{"formula": "Al3As2Sb", "sg": "P63mc", "case": "(10-10) surface, 3.6 Å film", "xc": "WC", "ionization energy [eV]": 5.14}
{"formula": "Ta5Cu4Ge4", "sg": "#2", "case": "Zr-on-Ta substitution (11-fold site), 1 in 10", "xc": "r2SCAN-L", "near-Fermi-level density of states (DOS, window half-width ≈ 0.4 eV) [states/eV per atom]": 0.312}
{"formula": "PrRh2Si2", "sg": "#139", "case": "(100)-oriented surface, 4.0 Å film", "xc": "PBEsol+U+SOC", "near-Fermi-level density of states (DOS, window half-width ≈ 0.2 eV) [states/eV per atom]": 0.729, "highest spin moment of any atom [Bohr magnetons]": 1.918, "maximum absolute site-resolved orbital moment m_orb [Bohr magnetons]": 0.981}
{"formula": "Mg2Pd2In3", "sg": "C2/m", "case": "(100) surface, 4.6 Å film", "xc": "r2SCAN+SOC", "remark": "doubtful", "near-Fermi-level density of states (DOS, window half-width ≈ 0.2 eV) [states/eV per atom]": 0.512}
{"formula": "Zr3Ti3NiSb2", "sg": "#157", "xc": "HSEsol", "near-Fermi-level density of states (DOS, window half-width ≈ 0.4 eV) [states/eV per atom]": 0.634}
{"formula": "SrAgAuSnS4", "sg": "#5", "xc": "PBEsol", "remark": "doubtful: the gap is so narrow that the bands may be inverted", "mh* (harmonic average over directions) [m0]": 0.373}
{"formula": "Ti2Pt3Zn2", "sg": "#166", "case": "(0001)-oriented surface, 19.9 Å film", "xc": "HSE06", "calculated electronic band gap [eV]": 0.00}
{"formula": "Ti4TaAl5", "sg": "#123", "case": "(110)-oriented surface, 4.0 Å film", "xc": "HISS", "calculated electronic band gap [eV]": 0.00}
{"formula": "V2RhGa", "sg": "I4/mmm", "case": "(100) surface, 10.3 Å film", "xc": "PBEsol", "work function Φ [eV]": 4.69}
{"formula": "NbPtSi", "sg": "#62", "case": "(110)-oriented surface, 6.6 Å film", "xc": "HSE06", "near-Fermi-level density of states (DOS, window half-width ≈ 0.2 eV) [states/eV per atom]": 0.340}
{"formula": "ordered PbSe0.6Te0.4", "sg": "#71", "xc": "HSE06", "unit-cell parameter a [Å]": 4.458, "cell parameter along the b axis [Å]": 6.331, "c-axis lattice parameter [Å]": 22.31, "crystal density [g cm⁻³]": 8.060, "mean nearest-neighbor separation [Å]": 3.112, "shortest interatomic distance [Å]": 3.065}
{"formula": "CaAg2ZnF8", "sg": "C2/m", "xc": "PBEsol", "Debye temperature from elastic constants [K]": 277.9}
{"formula": "La2PdGa", "sg": "P4/mmm", "case": "(110) surface, 7.7 Å film", "xc": "r²SCAN", "surface energy [J/m^2]": 0.89}
{"formula": "MgPd3P", "case": "(010) film, about 8 Å thick (on the ordered crystal's own axes), with Hg for the outermost Mg", "xc": "OFR2", "work function Φ [eV]": 4.62}
{"formula": "ScAgP2Se6", "case": "Te-on-Se substitution in a sheet, 1 in 18", "xc": "HSE06", "ionization energy [eV]": 6.20}
{"formula": "CaPb2SnS4", "sg": "#10", "xc": "mBEEF", "remark": "doubtful", "effective mass of electrons [m0]": 0.16}
{"formula": "Ti2Te", "sg": "C2/m", "case": "(100) surface, 14.1 Å film", "xc": "PET-OMat-S (machine-learned potential)", "surface energy [J/m^2]": 0.65}
{"formula": "BaRh2P2", "sg": "#139", "case": "Ir-on-Rh substitution, 1 in 10", "xc": "HSE06", "near-Fermi-level density of states (DOS, window half-width ≈ 0.4 eV) [states/eV per atom]": 0.434}
{"formula": "Fe15Si", "sg": "#221", "case": "neutral Si-on-Fe antisite defect (site 1 of 4), 32-atom cell, Fe-rich", "xc": "r²SCAN", "E_f [eV]": 0.04}
{"formula": "HfTa2Ge2", "sg": "#127", "case": "(101)-oriented surface, 12.5 Å film", "xc": "r2SCAN+SOC", "work function Φ [eV]": 3.94}
{"formula": "MoCo3Si5", "sg": "I-4m2", "case": "Ni substituting for Co (next to 8 Si), 1 in 12", "xc": "PBEsol", "near-Fermi-level density of states (DOS, window half-width ≈ 0.4 eV) [states/eV per atom]": 0.274}
{"formula": "Pt3Cu2", "sg": "#166", "xc": "PBEsol", "remark": "without LO-TO splitting", "top zone-centre optical mode [1/cm]": 248}
{"formula": "CoNi2Cu", "sg": "#139", "case": "(100)-oriented surface, 5.2 Å film", "xc": "LDA", "surface energy [J/m^2]": 3.05}
{"formula": "La2Ni3AgSi4", "sg": "#115", "case": "neutral Si vacancy defect (site 2 of 3), 30-atom cell", "xc": "PBEsol", "near-Fermi-level density of states (DOS, window half-width ≈ 0.4 eV) [states/eV per atom]": 0.595}